Calculated properties

[SevenNet-l3i5 (machine-learned potential)] lithium rhenium oxide Li3ReO4 [I-42m, #121], pressurized to 5 GPa (remark: doubtful: it relaxed to a cell whose proportions differ from the given one's by over 8%): volume = 10.7 Å³ per atom
[r2SCAN] H4Rb4SSe2Te [Cm, #8]: mean distance from the Rb site to its first shell of neighbours = 3.520 Å
[HSEsol] Mn-Co-Zn compound Mn2CoZn [P4mm, #99]: calculated band gap = 0.00 eV
[r²SCAN+SOC] Ba6NaCd2In3 [Immm]: volume = 39.3 Å³ per atom
[PET-MAD-S 1.6 (machine-learned potential)] ordered Hf0.75Ti0.25C [P4/mmm, #123]: shear modulus (Hill average) = 176.6 GPa, Young's modulus (Hill average) = 418.0 GPa, elastic constant C11 = 452.1 GPa, elastic constant C12 = 123.7 GPa, elastic constant C13 = 85.97 GPa, elastic constant C33 = 487.4 GPa
[r2SCAN] In4GaAs5 [I-4], on the lattice of In4GaP5: lowest optical phonon at the zone centre (negative if imaginary) = 59.69 cm⁻¹
[G0W0+BSE] AlBN2 [Pc, #7], +1.5% axial strain along [001] at fixed cross-section: refractive index at 589 nm with excitons = 2.235
[HSE06] magnesium manganese mercury sulfide Mg3Mn2HgS6 [P3m1, #156] (remark: not the ground state): largest spin moment on one atom = 4.523 μB